DFT results

Crystal, System, Method, Remark, Result
low-density non-crystalline InGaZnO4 (mass density 4.75 g/cm³), "In atom (neighbours O at 2.10, 2.14, 2.15, 2.20, 2.24 and 2.42 Å; nearest metal In at 3.15 Å; 2.69 Å from the defect) at interstitial H (charge +1; as a hydroxyl; nearest metals In at 2.6 Å, In at 2.7 Å, Zn at 3.0 Å, Zn at 3.6 Å and Zn at 3.8 Å)", HSE06 ΔSCF on r2SCAN geometries, "not checked against measurements; a learned potential made the glass; without the cell's charged background, about 0.2 eV higher per unit of positive charge", core-electron binding energy shift ΔCEBE of In 3d from the In mean in the defect-free film 0.35 eV
bixbyite indium sesquioxide, "gallium-for-indium substitution (Ga(In)), charge 0, on the In site with 6 O at 2.18 Å, atom: In with 6 O at 2.18 to 2.20 Å, 5.1 Å from the defect", r2SCAN ΔSCF, "such values missed their lab check, which had only other elements", In 3d BE shift referenced to the same crystallographic site in the pristine host 0.03 eV; In 3d core-level shift with respect to the site-averaged pristine bulk value -0.01 eV; In 3d initial-state CLS vs. the equivalent site in defect-free bulk 0.03 eV; core-hole screening component of the indium 3d XPS chemical shift vs. the same crystallographic site in the defect-free crystal 0.00 eV
"amorphous multicomponent oxide with In, Ga and Zn cations in a mole ratio of 4:2:3", "In atom (with a share of the trapped electrons; neighbours O at 2.09, 2.27 and 2.37 Å; nearest metal Zn at 2.74 Å; 2.63 Å from the defect) at interstitial H (charge -1; as a hydroxyl; nearest metals Zn at 2.5 Å, Zn at 2.5 Å, In at 2.6 Å, In at 2.9 Å and In at 3.0 Å)", r2SCAN ΔSCF, "not checked against measurements; a learned potential made the glass; it may ionize in a larger cell; metals trap two of the electrons, and in HSE06 such forms are almost never as stable as charge +1; without the cell's charged background, about 0.2 eV higher per unit of positive charge", core-electron binding energy shift ΔCEBE of In 3d from the In mean in the defect-free film -0.41 eV